First-principles data

With rev-vdW-DF2//r2SCAN+rVV10, we obtain for the reaction Mo(MeCp)(CO)2(NO) → Mo(MeCp)(CO)2* + NO* (Mo(MeCp)(CO)2(NO) = dicarbonyl(methylcyclopentadienyl)(nitrosyl)molybdenum) on clean (111) facet of Cu (0.88 nm² supercell) (remark: r2SCAN+rVV10 missed its lab check on barriers; a structure isn't fully relaxed) an activation barrier relative to the adsorbed state of 0.61 eV and a ΔE$_{TS}$ (vs. separated reactants) of -0.13 eV.